Y3Ta3OsIr4PtSb6 (space group Pmm2), (132) surface by DFT (r2SCAN) (remark: may be polar) => surface energy σ 1.6 J m-2
tetragonal InAuZn2Te4 (space group I-42m, no. 121), (001) surface by r2SCAN+rVV10 => surface energy σ 0.5 J m-2
tetragonal Bi2YLi (space group P4/nmm, no. 129), (112) surface by DFT (r2SCAN) => surface energy σ 0.6 J m-2
triclinic RuAsSe (space group P-1, no. 2), (-111) surface by r2SCAN+rVV10 (remark: may be polar) => surface energy σ 1.6 J m-2
orthorhombic Mn3Sr4O10 (space group Cmce, no. 64), (001) surface by r2SCAN+U => surface energy σ 1.0 J m-2
Ag2CuTaTe4 (space group P-42m), (100) surface by DFT (r2SCAN) (remark: may be polar) => surface energy σ 0.4 J m-2
orthorhombic ScSbS3 (space group Pnma, no. 62), (001) surface by DFT (r2SCAN) => surface energy σ 0.1 J m-2
monoclinic Rh2Zr3Y2 (space group C2/c, no. 15), (100) surface by DFT (r2SCAN) => surface energy σ 1.2 J m-2
monoclinic Bi2SrO4 (space group C2/c, no. 15), (10-1) surface by r2SCAN+rVV10 => surface energy σ 0.4 J m-2
triclinic Th4LuLa2N7 (space group P1, no. 1), (11-1) surface by DFT (r2SCAN) => surface energy σ 1.2 J m-2
tetragonal TaHfInO6 (space group P42nm, no. 102), (110) surface by DFT (r2SCAN) => surface energy σ 1.2 J m-2
tetragonal Ga2AgLiSe4 (space group I-4, no. 82), (110) surface by r2SCAN+rVV10 => surface energy σ 0.5 J m-2